Computed values

- Bi2CaSe4 (R-3m): a photodiode's simulation (drift-diffusion, with HSE06's gap and AMSET on r2SCAN's bands) PD bandwidth 2.42 GHz, η × f_3dB 2.42 GHz, photodiode saturation current density 353.4 A/cm², quantum efficiency η at λ = 355 nm 100 %
- aluminum vanadate (P-1): a photodiode's simulation (drift-diffusion, with HSE06's gap and AMSET on r2SCAN's bands) PD bandwidth 0.65 GHz, η × f_3dB 0.65 GHz, photodiode saturation current density 47.7 A/cm², quantum efficiency η at λ = 193 nm 100 %
- Zn2Na2O3 (P2_1/c): a photodiode's simulation (drift-diffusion, with HSE06's gap and AMSET on r2SCAN's bands) PD bandwidth 2.86 GHz, η × f_3dB 2.86 GHz, photodiode saturation current density 331.7 A/cm², quantum efficiency η at λ = 193 nm 100 %
- β-GeSe2 (P21/c): a photodiode's simulation (drift-diffusion, with HSE06's gap and AMSET on r2SCAN's bands) PD bandwidth 2.63 GHz, η × f_3dB 2.63 GHz, photodiode saturation current density 165.3 A/cm², quantum efficiency η at λ = 213 nm 100 %
- Sc2Ra3O5I2 (I4/mmm): a photodiode's simulation (drift-diffusion, with HSE06's gap and AMSET on r2SCAN's bands) PD bandwidth 1.56 GHz, η × f_3dB 1.56 GHz, photodiode saturation current density 188.3 A/cm², quantum efficiency η at λ = 193 nm 100 %
- ordered Sn0.125Si0.875 (P-43m), wavelength: 580, thickness: 600, diameter: 10, bias: 0.5, gap: HSE06, bands: semilocal: a photodiode's simulation (drift-diffusion, with HSE06's gap and AMSET on r2SCAN's bands) PD bandwidth 71.43 GHz, quantum efficiency η at λ = 580 nm 60 %, η × f_3dB 43.08 GHz, photodiode saturation current density 9732.4 A/cm²
- aluminum tetraoxycarbide (Cmc2_1): a photodiode's simulation (drift-diffusion, with HSE06's gap and AMSET on r2SCAN's bands) PD bandwidth 23.887 GHz, η × f_3dB 23.88 GHz, photodiode saturation current density 1891.3 A/cm², quantum efficiency η at λ = 213 nm 100 %
- barium squarate (I4/mcm): a photodiode's simulation (drift-diffusion, with HSE06's gap and AMSET on r2SCAN's bands) PD bandwidth 0.219 GHz, η × f_3dB 0.22 GHz, photodiode saturation current density 17.5 A/cm², quantum efficiency η at λ = 213 nm 100 %
- YLa3O6 (R-3): a photodiode's simulation (drift-diffusion, with HSE06's gap and AMSET on r2SCAN's bands) PD bandwidth 4.12 GHz, η × f_3dB 4.12 GHz, photodiode saturation current density 526.3 A/cm², quantum efficiency η at λ = 193 nm 100 %
- BeAg2GeS4 (I-4): a photodiode's simulation (drift-diffusion, with HSE06's gap and carriers and r2SCAN's spectrum) (remark: for evenly absorbed light, since the calculation absorbs none) PD bandwidth 6.74 GHz, photodiode saturation current density 2376.5 A/cm²
- LiBa4CuO4(CO3)2 (I-42m), wavelength: 170, thickness: 2000, diameter: 50, bias: 3, gap: HSE06, bands: semilocal: a photodiode's simulation (drift-diffusion, with HSE06's gap and AMSET on r2SCAN's bands) PD bandwidth 0.16 GHz, quantum efficiency η at λ = 170 nm 100 %, η × f_3dB 0.16 GHz, photodiode saturation current density 15.3 A/cm²
- RhSbS (P2_13): a photodiode's simulation (drift-diffusion, with HSE06's gap and AMSET on r2SCAN's bands) PD bandwidth 6.67 GHz, η × f_3dB 6.67 GHz, photodiode saturation current density 553.7 A/cm², quantum efficiency η at λ = 355 nm 100 %
- TlPaO3 (Pm-3m): a photodiode's simulation (drift-diffusion, with HSE06's gap and AMSET on r2SCAN's bands) PD bandwidth 3.99 GHz, η × f_3dB 3.99 GHz, photodiode saturation current density 1484.0 A/cm², quantum efficiency η at λ = 266 nm 100 %
- orthorhombic indium monosulfide: a photodiode's simulation (drift-diffusion, with HSE06's gap and AMSET on r2SCAN's bands) PD bandwidth 25.86 GHz, η × f_3dB 25.854 GHz, photodiode saturation current density 4550.8 A/cm², quantum efficiency η at λ = 405 nm 100 %
- MoHg3O6 (P-1): a photodiode's simulation (drift-diffusion, with HSE06's gap and AMSET on r2SCAN's bands) PD bandwidth 0.63 GHz, η × f_3dB 0.63 GHz, photodiode saturation current density 62.5 A/cm², quantum efficiency η at λ = 355 nm 100 %
- Zn2TeO5 (P2_1), wavelength: 193, thickness: 1200, diameter: 40, bias: 3, gap: HSE06, bands: semilocal: a photodiode's simulation (drift-diffusion, with HSE06's gap and AMSET on r2SCAN's bands) PD bandwidth 9.03 GHz, quantum efficiency η at λ = 193 nm 100 %, η × f_3dB 9.03 GHz, photodiode saturation current density 1078.2 A/cm²